DFT results

GW (G₀W₀@PBEsol) gives BaO$_2$ (Cmmm) a calculated E$_g$ (direct) of 3.881 eV. GGA-PBEsol predicts that MgCrPBr (Pmm2) (+4.5% shear strain between [010] and [001]) has a magnetic moment of 1.0 Bohr magnetons per atom. GGA-PBE predicts that Si3Ge2Sn (Imm2) (+0.5% biaxial strain in the (001) plane) has a cell volume per atom of 24 A^3/atom. r²SCAN predicts that Ga$_4$Cl$_7$ (R$\bar{3}$m) has a cell volume per atom of 27 A^3/atom. GGA-PBE gives PtPbCSn (P3m1) (at 12 GPa) a cell volume per atom of 19 A^3/atom. SevenNet-l3i5+D3(BJ) (machine-learned potential) predicts that Sr$_2$ScNbO$_6$ (P4/mmm) has a second-order elastic constant C$_{44}$ of 60.22 GPa. GGA-PBE predicts that BiMn$_2$SbO$_6$ (R3) (spins alternating (0001) planes) has a magnetic moment of 0.2 Bohr magnetons per atom. GGA-PBE gives ZrNb$_5$N$_6$ (Cmmm) (at 12 GPa) an electronic density of states near the Fermi level (within about 0.4 eV) of 0.440 states/eV per atom. r²SCAN predicts that GeSi3O8 (P-4m2) (remark: doubtful) has a hole effective mass (harmonic mean over directions) of 1.824 m_0. GGA-PBE predicts that Sr$_2$HfTiO$_6$ (Pmm2) (remark: doubtful: it includes the strain energy of another functional's geometry) has a ΔH$_f$ of -3.2 eV per atom. DFT-LDA predicts that LaNiGa$_2$ (Cmmm) (at 12 GPa) has an electronic density of states near the Fermi level (within about 0.2 eV) of 0.667 states/eV per atom. GFN1-xTB (tight binding) predicts that In2Al3NP4 (R3m) (at 6 GPa) has a cell volume per atom of 20 A^3/atom.